First-principles data

| Formula | Case | Functional | Remark | Result |
|---|---|---|---|---|
| wurtzite AlN with 16.7% Lu on the cation sublattice | unstressed, disorder represented by a single Al40Lu8N48 quasirandom cell | PBEsol | the same calculation in HSE06 missed its lab check | calculated band gap (counting any defect levels) 3.5 eV |
| layered hexagonal ZnO doped with 16.7 cat% Mg, held flat | unstressed, disorder represented by a single Zn40Mg8O48 quasirandom cell | r2SCAN+rVV10 | the same calculation in HSE06 missed its lab check | calculated band gap (counting any defect levels) 1.6 eV |
| zinc blende AlN with Ca on 4.17% of the cation sites and Zr on 4.17% of the cation sites | stress-free, one quasi-random Al44Ca2Zr2N48 cell | r2SCAN+rVV10 | the same calculation in HSE06 missed its lab check | calculated band gap (counting any defect levels) 2.5 eV |
| perovskite cell of 4 SrTiO3 units with 1 of its strontium atoms replaced by barium | (111) film, +2% epitaxial strain, Pm phase | HSE06 on r2SCAN+rVV10 geometries | not checked against measurements; for one orientation of the dopants | calculated band gap 3.7 eV |
| layered hexagonal Al0.75Sc0.25N doped with 8.33 cat% Y, held flat | film constrained in plane to the (0001) net of the wurtzite phase, equibiaxial strain +1%, alloy modeled by one Al32Sc12Y4N48 SQS | HSE06 on r2SCAN+rVV10 geometries | this method missed its lab check | calculated band gap (counting any defect levels) 2.6 eV |
| yttrium and tantalum co-doped ZrO2, antipolar orthorhombic phase (Pbca), at 6.25% and 6.25% of cation sites, respectively | lattice-matched to the polar phase's (001) plane under 0% biaxial strain, own minimum-energy orientation, cation disorder from a single Zr28Y2Ta2O64 SQS | HSE06 on r2SCAN+rVV10 geometries | not checked against measurements | calculated band gap (counting any defect levels) 5.3 eV |
| cation-deficient wurtzite Zn0.67Mg0.33O with 2.08% of cation sites vacant to compensate Sn on 2.08% of cation sites | unstressed, disorder represented by a single Zn30Mg16SnO48 quasirandom cell | HSE06 on r2SCAN+rVV10 geometries | this method missed its lab check | calculated band gap (counting any defect levels) 2.9 eV |
| polar orthorhombic (Pca21) Hf0.5Zr0.5O2 with Mg on 3.12% of the cation sites and compensating vacancies on 1.56% of the O sites | (001) film at -1% biaxial strain, one quasi-random Zr16Hf15MgO63 cell, lowest unconstrained path found for polarization reversal in 32 formula units | HSE06 on r2SCAN+rVV10 geometries | - | calculated band gap (at the transition state) 5.4 eV |
| polar orthorhombic (Pca21) ZrO2 with Sr on 3.12% of the cation sites and compensating vacancies on 1.56% of the O sites | (111) film, -2% epitaxial strain, one Zr31SrO63 SQS supercell | PBEsol | not checked against measurements | calculated band gap (counting any defect levels) 3.5 eV |
| monoclinic (P21/c) HfO2 | clamped to the polar phase's (001) plane at -3% biaxial strain, in its own lowest orientation | r2SCAN+rVV10 | not checked against measurements | calculated band gap 4.6 eV |
| Zn-Ti co-doped wurtzite AlN with 25% Zn and 25% Ti on the cation sites | unstressed, disorder represented by a single Al24Zn12Ti12N48 quasirandom cell | HSE06 on r2SCAN+rVV10 geometries | this method missed its lab check | calculated band gap (counting any defect levels) 2.3 eV |
| Mg/Si co-doped rocksalt AlN with 25% Mg and 25% Si on the cation sites | unstressed, disorder represented by a single Al24Mg12Si12N48 quasirandom cell | PBEsol | the same calculation in HSE06 missed its lab check | calculated band gap (counting any defect levels) 3.5 eV |
| wurtzite GaN with Mg on 4.17% of the cation sites and Ti on 4.17% of the cation sites | stress-free, one quasi-random Ga44Mg2Ti2N48 cell, uniform polarization reversal through the layered hexagonal structure | HSE06 on r2SCAN+rVV10 geometries | - | calculated band gap (at the transition state) 2.8 eV |
| layered hexagonal Al0.75Sc0.25N doped with 8.33 cat% La, held flat | film constrained in plane to the (0001) net of the wurtzite phase, equibiaxial strain +3%, alloy modeled by one Al32Sc12La4N48 SQS | r2SCAN+rVV10 | the same calculation in HSE06 missed its lab check | calculated band gap (counting any defect levels) 1.8 eV |
| Si-substituted rutile TiO2 (1 Si_Ti per 8-f.u. cell) | (001) epilayer with 0% biaxial strain, sp. gr. C2/m | HSE06 on r2SCAN+rVV10 geometries | not checked against measurements | calculated band gap 3.4 eV |
| ZB AlN containing 16.7% magnesium and 8.33% tantalum (cation basis) | unstressed, disorder represented by a single Al36Mg8Ta4N48 quasirandom cell | HSE06 on r2SCAN+rVV10 geometries | this method missed its lab check | calculated band gap (counting any defect levels) 1.8 eV |